First-principles data

Formula, Space group, Case, Method, Remark, Result
Mo, "Im-3m, No. 229", "free-standing [100] NW (diameter 0.62 nm), 6 atoms per period", DFT (r2SCAN), -, "mean change in bond length after relaxation, relative to the as-cut structure -4.3 %; maximum internuclear distance across the wire 4.7 Å"
isolated Sc atom on substrate-free single-layer h-BN with a 21.8° misorientation tilt boundary of pentagons and heptagons having homonuclear B-B bonds, -, -, r2SCAN+rVV10, not checked against measurements; assumes that the spin changes freely, "penetration barrier from above, relative to the landing site 2.91 eV; penetration barrier from below, relative to the landing site 3.30 eV"
pristine W(110), -, "reaction Hf(OtBu)4 → Hf(OtBu)3* + OtBu* (Hf(OtBu)4 = tetrakis(tert-butoxo)hafnium) at a full inhibitor layer of butanal (bound by butanal → C4H7O* + ½ H2; 4.0 per nm²), 10 Pa gas pressure, 1.48 nm² cell", transition-state theory on r2SCAN+rVV10, "not checked against measurements; from a constrained structure, not a true saddle; with estimated vibrations", "log10 of the prefactor of the reaction from the adsorbed state in s⁻¹ at 250 °C 9.8; lg(k/s⁻¹) for the reaction starting from the adsorbed state, 250 °C -41.4"
"In-Ga-Zn oxide (amorphous, 5:1:3 metal atomic ratio)", -, "O atom (bonded to 2 In and 1 Ga; 3.47 Å from the defect) at an O vacancy (charge +2; the missing O was bonded to 2 In and 2 Zn; nearest metals In at 2.4 Å, Zn at 2.5 Å, Zn at 2.5 Å, In at 2.7 Å and Zn at 3.0 Å)", DFT (r2SCAN), "not checked against measurements; a learned potential made the glass; without the cell's charged background, about 0.2 eV higher per unit of positive charge; with the core hole its sign may differ", "O 1s binding energy shift without final-state effects, relative to the O average in the defect-free film 0.07 eV; change in the atom's initial-state O 1s binding energy on introducing the defect -0.10 eV"
amorphous InGaZnO4 with a low mass density of 4.75 g cm⁻³, -, "O atom (neighbours Ga at 1.85 Å (which has 3 O), Ga at 1.88 Å (4 O), In at 2.27 Å (5 O); 2.92 Å from the defect) at an O vacancy (charge +1; the missing O was bonded to 2 Ga and 1 Zn; nearest metals Ga at 1.7 Å, Ga at 1.9 Å, Zn at 2.3 Å, Ga at 3.6 Å and In at 3.8 Å)", HSE06 on r2SCAN geometries, a learned potential made the glass; this form is never the stable one in HSE06, s-channel spin population in the atom's projector augmented-wave sphere 0.006 electrons; p-electron spin moment of the atom within its PAW sphere 0.049 electrons
P21/c ZrO2 co-doped with 3.12% Ga on the cation sublattice and 1.56% F on the anion sublattice, -, "fully relaxed, single Zr31GaO63F SQS", r2SCAN+rVV10, not checked against measurements, mean high-frequency relative permittivity 4.83
quartz (SiO2), "P3221, No. 154", "Al dopant on a Si site next to a N dopant on an O site, charge 0, C1 symmetry, local vibrational mode: the only one, mainly a stretch of Si-N, in a phonon gap", HSE06 at r2SCAN's lattice, "its lab check passed, but had no case like this; may lie within the host's longitudinal optical band", harmonic vibrational frequency 877 cm⁻¹
a-Si3N4 with 4.3 NH2/nm² and 4.3 NH/nm², -, "reaction N-H* + MoCl5 → N-MoCl4* + HCl at a full inhibitor layer of pinacolborane (bound by HBpin + H* → BC6H12O2* + H2; 1.7 per nm²), less one molecule per cell,, 10 Pa gas pressure, 1.16 nm² cell", transition-state theory on rev-vdW-DF2//r2SCAN+rVV10, not checked against measurements; its edge-sharing tetrahedra may be unusually reactive; one patch of a glass that a learned potential made; the slab has a lower form; with estimated vibrations, "log10 of the net rate per site in s⁻¹ at 250 °C, ignoring competing reactions 4.1; log10 of the net rate per site in s⁻¹ at 400 °C, ignoring competing reactions 3.3; log10 of the net rate per site in s⁻¹ at 550 °C, ignoring competing reactions 2.3"
titanium silicide TiSi2, "Cmcm, No. 63", "one H atom captured by the Si monovacancy, energetically preferred site on the Si sublattice", DFT (r2SCAN), not checked against measurements, log10 of the vacancy-to-host-atom ratio at which half of the hydrogen is trapped at 100 °C -14.9; log10 of the vacancy-to-host-atom ratio at which half of the hydrogen is trapped at 400 °C -8.5; log10 of the vacancy-to-host-atom ratio at which half of the hydrogen is trapped at 800 °C -5.5
the reaction Rh(Cp)* + O* → Rh* + cyclo[CH(O)CHCHCHCH]* on Rh(211), -, -, harmonic transition-state theory on r2SCAN+rVV10//rev-vdW-DF2, "the same calculation in rev-vdW-DF2 missed its lab check on barriers; the saddle is only one stage's, and another may be higher; a much lower path may exist; DFT didn't follow the whole path; the slab's lower magnetic state isn't used", "log10 of the forward rate coefficient in s⁻¹ per surface site at 200 °C, for unit coverages of the reactants -12.0; log10 of the forward rate coefficient in s⁻¹ per surface site at 300 °C, for unit coverages of the reactants -7.6; log10 of the forward rate coefficient in s⁻¹ per surface site at 400 °C, for unit coverages of the reactants -4.5; log10 k_b (s⁻¹ per site, unit coverages) at 300 °C 2.6"
pseudomorphic Nb on Mo(100), -, -, r2SCAN+rVV10, -, pseudomorphic strain of the layer relative to its own body-centred cubic (100) plane (positive when stretched) -4.6 %
the gas-phase dissociation ZrCl2(NEtMe) → ZrCl2 + NEtMe, -, -, r2SCAN-D4//ωB97X-D3(BJ), not checked against measurements, dissociation energy at 0 K 3.95 eV
NbAl3, I4/mmm, "interstitial O, most stable site, O next to 5 Al and 1 Nb, O taken from H2O with release of H2", PBEsol on rescaled r2SCAN geometries, not checked against measurements, dissolution energy neglecting zero-point vibrations 0.99 eV; ZPE-corrected solution energy (ZPE from r2SCAN) 0.75 eV
SiH2Cl2(a) → SiHCl2(a) + H(a) on the Cu(111) facet, -, -, r2SCAN+rVV10//rev-vdW-DF2, the same calculation in rev-vdW-DF2 missed its lab check, activation barrier relative to the adsorbed reactant 0.03 eV; energy of the activated complex relative to the reactant in the gas phase -0.83 eV
vanadium fluoride VF2, "P42/mnm, No. 136", -, rev-vdW-DF2, has imaginary modes; open d shells are described poorly without a U; only collinear orders in a small cell were searched, net magnetisation per formula unit 0.00 Bohr magnetons; largest local moment 2.65 Bohr magnetons
CH2CHN(CH2)CH2 adsorbed on the Si-terminated NiSi2(111) surface, -, -, optB88-vdW//rev-vdW-DF2, the same calculation in rev-vdW-DF2 missed its lab check, E_f [CH4(g)/NH3(g)/H2(g) reference] 3.48 eV
"gallium zinc oxide (amorphous, 1 Ga per 5 Zn)", -, "Zn atom (with a share of the trapped electrons; neighbours O at 1.92 and 2.00 Å; nearest metal Ga at 2.34 Å; 4.21 Å from the defect) at an O vacancy holding one H (charge -1; as H on metal; the missing O was bonded to 2 Ga and 1 Zn; nearest metals Ga at 1.7 Å, Zn at 1.8 Å, Ga at 2.5 Å, Zn at 3.1 Å and Zn at 3.3 Å)", r2SCAN ΔSCF, "not checked against measurements; a learned potential made the glass; metals trap two of the electrons, and in HSE06 such forms are almost never as stable as charge +1; without the cell's charged background, about 0.2 eV higher per unit of positive charge", Zn 2p core-level binding energy shift relative to the Zn average in the defect-free film 0.61 eV
Gd-doped tetragonal (P42/nmc) Hf0.5Zr0.5O2 with Gd on 6.25% of cation sites and compensating vacancies on 1.56% of O sites, -, "in-plane lattice fixed to the polar phase's (111) plane at +3% biaxial strain, most stable orientation of this phase, one Hf15Zr15Gd2O63 special quasirandom structure", DFT (PBEsol), "not checked against measurements; the tetragonal cell is distorted, and is tetragonal only on average", mean high-frequency relative permittivity 5.23
"wz-Al0.67Sc0.33N with Si and compensating vacancies on 18.8% and 6.25% of the cation lattice sites, respectively", -, "fully relaxed, single Al20Sc16Si9N48 SQS", hybrid DFT (HSE06), not checked against measurements, unit-cell parameter a 3.264 Å; lattice constant c 4.878 Å
substitutional Ag on the Te site in freestanding 2H-MoTe2 monolayer, -, -, hybrid DFT (HSE06), "a lower bound, as the guest's own compounds aren't counted; not checked against measurements", "neutral defect formation energy (Mo-rich, Ag from fcc Ag) 2.04 eV; neutral defect formation energy (Te-rich, Ag from fcc Ag) 2.54 eV"
GaAs (F-43m) with Ge replacing 3.7% of the As atoms (8.1×10²⁰ cm⁻³), -, "periodic dopants in the neutral charge state, lattice vectors of the r2SCAN-relaxed undoped host, spin-orbit effects omitted", HSE06 on r2SCAN geometries, not checked against measurements, E_c(L) − E_CBM in the undoped host 0.405 eV; change with doping in the height of the L valley above the conduction band edge -0.016 eV
"In-Ga-Zn oxide (amorphous, 1:3:2 metal atomic ratio)", -, "O atom (neighbours Zn at 1.89 Å (which has 4 O), In at 2.03 Å (6 O), In at 2.18 Å (5 O)), defect-free, melt-quenched sample 1, broadened by 1 eV, energy scale aligned to the experimental peak of ZnO", r2SCAN with a full core hole, not checked against measurements; a learned potential made the glass, cross section at the 1st of 3 maxima in the O K-edge NEXAFS spectrum 0.87 Mb; O K-edge XAS peak cross-section (peak 2 of 3) 0.78 Mb; oxygen K-edge X-ray absorption cross section at peak 3 of 3 0.80 Mb
O(2×2)/Ru(0001) surface with hcp-site O at 1/4 ML coverage, -, "S atom (bonded to C, and to 2 Ru of the surface) of intact adsorbed COS, coverage 0.99 × 10¹⁴ cm⁻²", RPBE ΔSCF on r2SCAN+rVV10 geometries, "not checked against measurements; partly dissociated, with a bond stretched by over 18%; at best metastable, as a reacted form is lower", "S 2p3/2 BE shift (after adding the work function of the surface without adsorbates, reference: S attached to C in COS vapor) -3.47 eV"
reaction HF + GeCl(OH)3 → HCl + GeF(OH)3 in aqueous solution, -, "in pure water, 1 M undissociated molecules, continuum solvation only", LC-ωPBE-D3(BJ)/SMD//B3LYP-D4, checked against only a few measurements; the continuum hydrates HF too weakly, ΔG of reaction (25 °C) 3.2 kJ mol⁻¹